Calculated properties

- oxygen vacancy near the a-Al$_{2}$O$_{3}$/β-Ga$_{2}$O$_{3}$($\bar{2}$01) interface, a-Al$_{2}$O$_{3}$ side, 1.1 Å from interface 1, site with 3 Al nearest neighbors: DFT-HSE06 (remark: one site in one model; shallow levels aren't counted; a lower structure may be missing) equilibrium charge state for E$_{F}$ at E$_{V}$ of β-Ga$_{2}$O$_{3}$ 2 e, ground-state charge q at the n-type limit (E$_{F}$ = CBM) of β-Ga$_{2}$O$_{3}$ 0.00 e